Calculations on Pt<sub>3</sub>GeSe<sub>4</sub>Te<sub>4</sub> in Cm, No. 8 with r²SCAN-L (remark: doubtful: it includes the strain energy of another functional's geometry) yield a mixing energy relative to PtSeTe and GeSeTe in the P21/m structure of -2.202 meV atom⁻¹.